First-principles data

r2SCAN run on MgScZr, (100) film, about 8 Å thick, with Al for the outermost Mg finished: N(E) within ~0.2 eV of EF = 0.989 states/eV per atom
rVV10 run on HfZrVS6 (P312), sheet, 1 layer finished: N(E) within ~0.2 eV of EF = 0.554 states/eV per atom, DOS spin polarization near EF = 99.55 %, largest atomic spin magnetic moment = 1.029 μB
LDA run on Fe5Ir(100) (Cmmm), 6.1 Å film finished: N(E) within ~0.2 eV of EF = 1.236 states/eV per atom, DOS spin polarization near EF = -2.20 %, largest atomic spin magnetic moment = 2.565 μB
HSE06 run on Nb8Pt(110) (I4/mmm), 13.7 Å film finished: N(E) within ~0.2 eV of EF = 0.762 states/eV per atom